{"compound": "a-HfO2 with an OH site density of 6.7 sites/nm²", "system": "reaction Hf(NEtMe)4 → HfC12H32N4(H)* (in which the surface's O-H bond parts, with what it took from the surface in brackets; Hf(NEtMe)4 = tetrakis(ethylmethylamido)hafnium) at a full inhibitor layer of bis(dimethylamino)dimethylsilane (bound by SiMe2(NMe2)2 + H* → SiC4H12N* + C2H7N; 1.7 per nm²), less one molecule per cell,, 1.19 nm² supercell, gas pressure 10 Pa", "method": "transition-state theory on optB88-vdW//r2SCAN+rVV10", "remark": "not checked against measurements; a product has no bond to the surface, and might desorb; crowded by its periodic images; one patch of a glass that a learned potential made; the product can fall back, so it assumes a further step that takes 1 s; with estimated vibrations", "log₁₀ of the net reaction rate per surface site (s⁻¹) at 150 °C, side reactions ignored": -1.6, "log₁₀ of the net reaction rate per surface site (s⁻¹) at 250 °C, side reactions ignored": -1.8, "log₁₀ of the net reaction rate per surface site (s⁻¹) at 350 °C, side reactions ignored": -4.0}